PBE+D3(BJ) gives Sb$_2$S$_3$ (R-3m, no. 166) a lowest optical phonon at the zone centre (negative if imaginary) of 55.75 cm⁻¹.

DFT-LDA gives Au$_3$In$_4$Sn$_2$ (P-3m1, no. 164) (P-3m1 order with 67% unlike pairs) a density of states within about 0.2 eV of the Fermi level of 0.362 states/eV per atom.